Calculated properties

binary-encounter-Bethe (BEB) theory on G0W0 levels//ωB97X-D3(BJ) run on gaseous furan (remark: this method missed its lab check) finished: maximum total EI cross section = 10.6 Å²
rev-vdW-DF2 run on C2 on Rh(100) (remark: this method missed its lab check) finished: formation energy (reference species: CH4(g), H2(g)) = 3.14 eV
r2SCAN on PBEsol geometries run on CoSi2 in Fm-3m, randomly placed Ir atoms on Co sites, 2.9 per 100 lattice sites, or 9% of the Co sites finished: approx. Co share of PDOS(E_F) = 73 %, approx. Si share of PDOS(E_F) = 22 %, approx. Ir share of PDOS(E_F) = 6 %
optB86b-vdW on r2SCAN geometries run on RuAl in Pm-3m, #221, vacancy-mediated migration of Cd, on the Al sublattice, in a pair with one Al vacancy (remark: not checked against measurements; a structure wasn't relaxed in its final electronic state; an upper bound; activation energies built on it missed their lab check) finished: 3D migration barrier = 3.36 eV, highest saddle-point energy for solute jumps, relative to the most stable solute–vacancy pair = 3.36 eV
HSE06 on r2SCAN geometries run on reduced-density amorphous InGaZnO4 (ρ = 5.53 g cm⁻³), Zn atom (bonded to 4 O; to 5 O without the defect; 3.27 Å from the defect) at an O vacancy with one H 2.6 Å away (charge -1; as H on metal; the missing O was bonded to 2 In and 1 Zn; the metals nearest to the vacant site are In at 1.5 Å, In at 1.9 Å, Zn at 3.3 Å, Zn at 3.4 Å and Zn at 3.5 Å) (remark: such values missed their lab check; a learned potential made the glass; the structure isn't a minimum in HSE06; metals trap two of the electrons, and in HSE06 such forms are almost never as stable as charge +1; the sign means little, as η is near 1) finished: ⁶⁷Zn quadrupolar coupling constant C_Q = -31.3 MHz
DFT (r2SCAN) run on gallium zinc oxide (amorphous, 1 Ga per 5 Zn), O atom (bonded to 4 Zn; 3.24 Å from the defect) at an O vacancy holding one H (charge +1; as H on metal; the missing O was bonded to 1 Ga and 3 Zn; nearest metals Ga at 1.8 Å, Zn at 2.1 Å, Zn at 2.6 Å, Zn at 2.8 Å and Ga at 3.2 Å) (remark: not checked against measurements; a learned potential made the glass; without the cell's charged background, about 0.2 eV higher per unit of positive charge; with the core hole its sign may differ) finished: initial-state O 1s core-level shift (CLS) from the mean O binding energy in the defect-free film = 0.04 eV, initial-state O 1s core-level shift (CLS) from the same atom's binding energy in the pristine structure = 0.25 eV
RPBE run on single gold adatom at a close-packed step of Ag(100) (remark: the same calculation in r2SCAN+rVV10 missed its lab check on metal adatoms) finished: ΔE_ads at the bottom of the step, from the free atom (negative for exothermic adsorption) = -2.482 eV
rev-vdW-DF2//r2SCAN+rVV10 run on slab of Ge(110) whose top-layer atoms are each capped with one H, etch step (*Ge)(*GeH)2Ge(NH2) + HF(g) → (*Ge)(*GeH)GeF(NH2) + *GeH2 (HF breaking the Ge-Ge chain bond), computational cell spanning 1.36 nm² in the surface plane (remark: r2SCAN+rVV10 missed its lab check on barriers) finished: activation energy E_a with respect to the adsorbed reactant state = 2.20 eV, transition-state energy relative to the separated reactants = 1.59 eV, reverse activation barrier = 0.79 eV
DFT (r2SCAN) run on gallium zinc oxide (amorphous, 5 Ga per 1 Zn), O atom (bonded to 3 Ga; 2.90 Å from the defect) at interstitial H (charge -1; as H on metal; nearest metals Ga at 1.5 Å, Zn at 2.0 Å, Ga at 3.0 Å, Ga at 3.3 Å and Ga at 3.3 Å) (remark: such values missed their lab check; a learned potential made the glass; usually not the lowest form at this charge; includes a lasting rearrangement of the glass) finished: ¹⁷O quadrupolar coupling constant C_Q = 6.29 MHz, η (EFG) = 0.45
r2SCAN ΔSCF on r2SCAN+rVV10 geometries run on bare Pnma-NiSi(010) (shortest cell edge along b), C atom (bonded to 3 C) of intact adsorbed Ru(EtCp)2, θ = 0.44 nm⁻² (remark: its lab check passed, but had no case like this; the thin slab distorts; the surface is metastable, as it has a lower form; partly dissociated, with a bond stretched by over 18%) finished: C 1s core-level binding energy (CLBE, Fermi-level reference, aligned to one measured peak) = 284.05 eV
RPBE + harmonic transition-state theory on rescaled r2SCAN geometries and vibrations run on TaN in P-6m2, #187, Cl hopping between interstitial positions, Cl on the N site with that atom kicked out in the ground state, along the fastest diffusion direction, [001] (remark: not checked against measurements; the small cell strains the interstitial, raising its energy; the small cell strains the saddle, raising its energy; a lower path may have been missed; most of the impurity would be trapped at vacancies, so a measured diffusivity would be lower; reaching this path from the most stable site may cost more) finished: common logarithm of the diffusion constant in m² s⁻¹ at 100 °C = -55.6, common logarithm of the diffusion constant in m² s⁻¹ at 400 °C = -33.9, common logarithm of the diffusion constant in m² s⁻¹ at 800 °C = -23.8, Arrhenius activation energy E_a of diffusion at 400 °C = 3.61 eV, log10 of the diffusion pre-exponential factor D_0 (m²/s) at 400 °C = -6.8
DFT (r2SCAN) run on IrO2 in P42/mnm, #136, Pt at an interstitial site (remark: not checked against measurements) finished: Pt defect formation energy (reference: elemental bulk Pt) = 6.34 eV
DFT (r2SCAN) run on N substituting for O near the a-Al2O3/a-In3GaZn2O8 interface, at a depth of 6.9 Å in amorphous In3GaZn2O8 from interface 1 (remark: one site in one model; the glass itself may hold the carrier; includes a wider rearrangement of the stack; the same calculation in HSE06 missed its lab check) finished: trap energy E_T − E_V for the +5/+3 transition, with respect to the a-In3GaZn2O8 valence band = 0.63 eV, trap energy E_T − E_V for the +3/-1 transition, with respect to the a-In3GaZn2O8 valence band = 0.80 eV
r2SCAN on HSE06 geometries run on baddeleyite-type HfO2, complex of Ca incorporated on the Hf sublattice and a vacant O site, charge -1, spin 1/2, on the O site with 3 Hf at a mean 2.08 Å, about C1 symmetry, nucleus: Hf with 6 O at 2.03 to 2.22 Å, with the most spin (remark: hardly checked against measurements for such a metal; the orbital term is left out, and may be large; the isotropic part lacks core polarization) finished: isotropic component of the ¹⁷⁷Hf hyperfine tensor = 213 MHz, dipolar ¹⁷⁷Hf hyperfine coupling constant T (A∥ = a_iso + 2T) = 14.2 MHz
hybrid DFT (HSE06) run on wurtzite AlN in P63mc, Ge on Al's site next to O on N's site, charge -1, spin 1/2, about C1 symmetry, nucleus: Ge with 2 N at 1.98 to 2.02 Å, part of the defect and with the most spin (remark: this charge is never the stable one) finished: ⁷³Ge quadrupolar coupling constant = -47.1 MHz, quadrupole asymmetry parameter = 0.32, spin density integrated over the atom's Voronoi cell = 0.343 electrons, atomic s spin population ρ_s (PAW sphere) = 0.003 electrons, local p-channel spin population (PAW-sphere projection) = 0.169 electrons, d-projected spin magnetization within the atom's PAW sphere = 0.015 electrons
r2SCAN+rVV10 run on bare Mo(110), band of the in-plane vibration of H bonded to three Mo (mixed with the up-and-down vibration of H bonded to three Mo; 2 modes per cell) at the reacting site after the step OMe* → H2C=O* + H* (earlier: OMe is adsorbed alone), 1.1 nm² cell (remark: such values missed their lab check in r2SCAN+rVV10; the product may have lower forms) finished: intensity-weighted centroid of the harmonic frequencies = 822 cm-1, harmonic frequency with H replaced by D = 581 cm-1
DFT (r2SCAN) run on Ir in Fm-3m, #225, (111) cleavage through a layer of substitutional Si on Ir sites, Si areal density 3.91 nm⁻², i.e. 1 per 4 in-plane primitive cells, uncharged cell, interlayer spacing 2.22 Å at the cut (remark: this method missed its lab check) finished: change in relaxed work of separation per Si atom (bulk-to-surface segregation energy, negative if embrittling) = -0.66 eV, relative change in relaxed W_sep vs. the pure crystal = -8.1 %
r2SCAN+rVV10 run on ZrO2 in the polar orthorhombic Pca2_1 structure with Mg replacing 3.12% of the cations and O vacancies on 1.56% (compensating) and 1.56% (uncompensated) of the O sites, zero stress, one Zr31MgO62 SQS supercell, best unconstrained minimum-energy path found for switching 32 f.u. (remark: not checked against measurements; may be too high; a path that begins at a vacancy wasn't tried) finished: activation barrier for ferroelectric switching = 34.8 meV per formula unit
r2SCAN+rVV10 run on HfS2 in P-3m1, #164, 1T, shear along [-1100] on (0001), with the other stress components fully relaxed (remark: the indices depend on the axes' setting, which may be turned 180° about c from the usual one) finished: d(Hf–S) of the most stretched bond at shear strain γ = 14% = 2.541 Å, d(Hf–S) of the most stretched bond at shear strain γ = 17.5% = 2.541 Å
transition-state theory with Eckart tunneling on r2SCAN-D4//ωB97X-D3(BJ) run on silylation channel of the gas-phase SiF4 + SiH2Cl2 reaction leading to SiHCl2SiF3 + HF (remark: not checked against measurements) finished: log10(k_∞/cm³ molecule⁻¹ s⁻¹) at 100 °C = -52.8, log10(k_∞/cm³ molecule⁻¹ s⁻¹) at 200 °C = -44.6, log10(k_∞/cm³ molecule⁻¹ s⁻¹) at 300 °C = -39.2, log10(k_∞/cm³ molecule⁻¹ s⁻¹) at 400 °C = -35.3
LAK ΔSCF on r2SCAN geometries run on amorphous In-Ga-Zn-O (In:Ga:Zn = 1:4:1), O atom (neighbours Ga at 1.90 Å (which has 4 O), Ga at 1.91 Å (5 O), In at 2.18 Å (5 O)), pristine, quenched model 5 (remark: not checked against measurements; a learned potential made the glass) finished: O 1s core-level shift (CLS) from the mean O binding energy in the pristine film = 0.30 eV
TASK on r2SCAN geometries run on GaN (hexagonal, P63mc) with 6.25% Zr occupancy on the Ga site (2.7×10²¹ cm⁻³), periodic dopants in the neutral charge state, lattice vectors of the r2SCAN-relaxed undoped host, spin-orbit effects omitted (remark: not checked against measurements; dopant states pin the Fermi level, so the carrier count is an estimate) finished: Zr character of the CBM = 0.8 %, CBM spin splitting (minority − majority) = 0.038 eV
DFT (r2SCAN) run on TiC in Fm-3m, #225, single additional Sn atom, in a C site, the original C pushed off it finished: partial charge on tin from Bader analysis = -0.01 e, magnetic moment on the Sn atom = 0 Bohr magnetons, V_rel = 26.2 Å³, shortest Sn-C interatomic distance = 2.15 Å, shortest Sn-Ti interatomic distance = 2.42 Å
RPBE on r2SCAN geometries run on MoC in P-6m2, #187, vacancy-mediated migration of La, on the Mo sublattice, in a pair with one Mo vacancy (remark: not checked against measurements; the host rearranges differently round the pair and the lone vacancy) finished: binding energy of the solute–vacancy pair (positive values mean binding) = 2.76 eV